crystal & case & functional & remark & quadrupole coupling C_Q of ²H [MHz] & field-gradient asymmetry η \\
\hline
low-density a-InGaZnO$_4$ (ρ = 5.24 g/cm³) & H atom (neighbours Zn at 1.72 Å (which has 3 O), In at 1.93 Å (4 O); nearest O at 2.87 and 2.87 Å) at an O vacancy holding two H (charge 0; as two H on metals; the missing O was bonded to 2 In and 2 Zn; nearest metals Zn at 2.1 Å, In at 2.2 Å, Zn at 2.6 Å, In at 3.2 Å and Ga at 3.4 Å) & r²SCAN & such values missed their lab check, which had only other elements; a learned potential made the glass; includes a lasting rearrangement of the glass & 0.058 & 0.20 \\